At the r²SCAN+D4 level, a neutral chlorine vacancy (VCl) in elpasolite cesium sodium bismuth chloride (30-atom cell, from the pure elements) shows a defect formation enthalpy ΔH$_f$ of 3.3 eV.
According to PBEsol, Ag substituting for Hf in rock-salt HfN [Fm-3m] (1 in 27) has a ΔE$_{sub}$ of 5.0 eV.
At the HSE06 level, selenium incorporated on the arsenic sublattice (SeAs) in orthorhombic chromium diarsenide [Pnn2] (1 in 24) (remark: doubtful) shows a net spin magnetisation per cell of 0.250 Bohr magnetons and a maximum spin magnetic moment on a single atom of 3.061 Bohr magnetons.
At the PBEsol level, the (11-20) surface of RhAl3 [P63/mmc] (10.6 Å film) shows a specific surface energy of 1.4 J/m^2.
According to r²SCAN, a neutral zirconium-on-indium antisite (ZrIn) in trigonal Zr$_3$InCN [P$\bar{3}$m1] (36-atom cell) has an average DOS within approximately ±0.4 eV of the Fermi level of 0.415 states/eV per atom.
According to PBEsol, the (100) tetragonal LaRhPtAl$_2$ surface [P4/nmm] (6.5 Å film) (remark: doubtful) has an average DOS within approximately ±0.2 eV of the Fermi level of 0.761 states/eV per atom.
At the HISS level, rhombohedral calcium hafnate [R$\bar{3}$] shows a calculated energy band gap of 7.6 eV.
According to HSE06, Si substituting for Ge in GeBiTe3 [P-1] (1 in 6) (remark: doubtful: it includes the strain energy of another functional's geometry) has a ΔE$_{sub}$ of 0.3 eV.